First-principles data

crystal	symmetry	case	functional	remark	result
In-Ga-Zn oxide (amorphous, 1:1:4 metal atomic ratio)	-	O atom (bonded to 1 Ga and 3 Zn; 3.66 Å from the defect) at an O vacancy (charge +2; the missing O was bonded to 1 In, 1 Ga and 2 Zn; nearest metals Ga at 2.0 Å, Zn at 2.1 Å, Zn at 2.6 Å, In at 2.7 Å and Zn at 3.2 Å)	HSE06 on r2SCAN geometries	such values missed their lab check; a learned potential made the glass; includes a lasting rearrangement of the glass	nuclear quadrupole coupling constant C_Q of ¹⁷O 2.15 MHz
Ni2Al3	P-3m1	C bound to the Ni vacancy	r²SCAN	not checked against measurements	log₁₀ cv for 50% C trapping at 100 °C (cv in vacancies per host atom) -15.6; log₁₀ cv for 50% C trapping at 400 °C (cv in vacancies per host atom) -8.8; log₁₀ cv for 50% C trapping at 800 °C (cv in vacancies per host atom) -5.7
non-crystalline Al2O3 with 7.2 surface OH groups per square nanometer	-	reaction C3H7Cl2OSi* + H* → C3H8Cl2OSi at a full inhibitor layer of trichloro(propyl)silane (bound by Si(nPr)Cl3 + H* → SiC3H7Cl2* + HCl; 2.7 per nm²), 1.11 nm² cell	r2SCAN+rVV10	one patch of a glass that a learned potential made; the slab has a lower form	dTS(H–O) of the bond formed in the reaction 1.09 angstrom; dTS(O–H) of the bond cleaved in the reaction 1.37 angstrom; dTS(O–Al) of the bond cleaved in the reaction 2.06 angstrom; lower limit of the transition-state imaginary frequency 255 cm^-1; ΔE_ZPE‡ -0.09 eV
CH2N(ads) → CH2(ads) + N(ads) on Si-terminated Mo3Si(110)	-	-	harmonic transition-state theory on optB88-vdW//rev-vdW-DF2	the same calculation in rev-vdW-DF2 missed its lab check on barriers	log10 of the forward rate coefficient in s⁻¹ at 200 °C -1.7; log10 of the forward rate coefficient in s⁻¹ at 300 °C 0.9; log10 of the forward rate coefficient in s⁻¹ at 400 °C 2.8; log10(k_rev/s⁻¹) at 300 °C, per site at unit coverages 3.1
molybdenum	Im-3m	Mg solute–vacancy exchange jump into a neighboring Mo site, 2.73 Å jump with fractional vector 0.5, 0.5, 0.5	r²SCAN	not checked against measurements	saddle-point energy relative to the initial state 0.68 eV
the aqueous cleavage of the Si-H bond of Si(SiH3)2(OH)-H (a cluster model of silicon) by OH⁻	-	3 further explicit waters, etchant at 1 mol/L, associative path	r2SCAN-D4/SMD//B3LYP-D4	this method missed its lab check	G_rel of the reactant complex (RC) at 25 °C, with the infinitely separated reactants set to zero -18.9 kJ/mol; activation free energy from the separated reactants to the first transition state (Si–O bond formation) at 25 °C 36.8 kJ/mol; relative Gibbs energy of the intermediate adduct (25 °C, separated reactants taken as zero) 16.6 kJ/mol; ΔG(TS2) vs. separated reactants (Si-H breaks, 2 H transfers, 25 °C) 27.2 kJ/mol; G(product complex) − G(separated reactants) at 25 °C -90.0 kJ/mol
isolated Al atom on suspended defect-free single-layer h-BN, strained 4% biaxially in tension	-	-	r2SCAN+rVV10	not checked against measurements	energy barrier for passing through the monolayer from the landing site 4.70 eV
monoclinic HfO2(010) between W(110) electrodes	-	O atom (bonded to 2 Hf at 2.08 to 2.18 Å and 2 W at 2.18 to 2.22 Å; 1.7 Å into the monoclinic HfO2(010) from the electrode's outer plane) in a stack	r²SCAN	one small model of the interface	ground-state atoms-in-molecules (AIM) charge on O -1.36 e; change in the atom's electron count on creating its core hole, for bands within about 1 eV of the Fermi level -0.01
free-standing (101) slab of tetragonal (P42/nmc) HfO2 with 6 cation layers	-	indexed on a 3.6 × 3.6 × 5.2 Å cell, bare, doped with 1 N for O and 1 F for O per 45 Å² cell, dopants in the outermost cation layer	r2SCAN+rVV10	not checked against measurements; the doped film is only metastable	shortest nitrogen–fluorine distance 4.23 angstrom; change in bond vectors far from the dopant atoms (mean) 0.01 angstrom
alpha-quartz silica	-	complex formed by F substituting for O and Sn substituting for Si, charge 0, spin 1/2, about C1 symmetry, nucleus: O with 1 Si at 1.59 Å and 1 Sn at 1.97 Å, 1.97 Å from the atom with the most spin	DD-PBE0 on HSE06 geometries	-	isotropic ¹⁷O hyperfine constant A_iso -51.8 MHz; anisotropic part b of the ¹⁷O hyperfine interaction (A∥ = a_iso + 2b) -16.5 MHz; nuclear quadrupole coupling constant of ¹⁷O -4.96 MHz; Voronoi spin population of the atom 0.091 electrons
gaseous Mn(allyl)2	-	name: bis(allyl)manganese	PBE0-D3(BJ)//ωB97X-D3(BJ)	a ground state's spin is unsure	Eel(S = 5/2) − Eel(S = 3/2) 0.04 eV
a-GaZnO (Ga:Zn = 2:1)	-	O atom (bonded to 3 Ga at 1.85 to 1.95 Å), defect-free, quenched sample 1	LAK on r2SCAN geometries	such values missed their lab check; a learned potential made the glass	nuclear quadrupole coupling constant C_Q of ¹⁷O 6.11 MHz